Computed values

| compound | space group | theory | result |
|---|---|---|---|
| orthorhombic Y6CoIn2 | Imm2, #44 | r2SCAN meta-GGA | Y–Co nearest-neighbor distance 2.65 Å; Y–In nearest-neighbor distance 3.20 Å |
| rhombohedral Y2CS | R3m, #160 | r2SCAN meta-GGA | formation energy -1.4 eV atom⁻¹ |
| monoclinic K3TlU2Se6 | C2/m, #12 | r2SCAN+rVV10 | U–Se nearest-neighbor distance 2.68 Å; K–Se nearest-neighbor distance 3.16 Å; Tl–Se nearest-neighbor distance 3.20 Å |
| V3Co3Ga2 | R3m | r2SCAN meta-GGA | N(E_F) 0.36 per eV per atom |
| trigonal BaSrMg2In2 | P-3m1, #164 | r2SCAN meta-GGA | avg. Bader vol. (Ba) 33.6 Å^3; avg. Bader vol. (Sr) 21.1 Å^3; avg. Bader vol. (Mg) 14.7 Å^3; avg. Bader vol. (In) 56.8 Å^3 |
| orthorhombic PdCu2Ag | Cmmm, #65 | r2SCAN meta-GGA | N(E_F) 0.26 per eV per atom |
| tetragonal Y2FeCo3Si4 | P-4m2, #115 | r2SCAN meta-GGA | maximum ρλ over the transport axes 18.1 ×10⁻¹⁶ Ω m² |
| monoclinic MgGa2TeO6 | C2/c, #15 | r2SCAN meta-GGA | distance to the convex hull 57 meV per atom; crystal binding energy relative to isolated atoms 4.62 eV atom⁻¹; density ρ 5.37 g/cm^3; formation energy per atom including spin-orbit coupling -1.945 eV atom⁻¹ |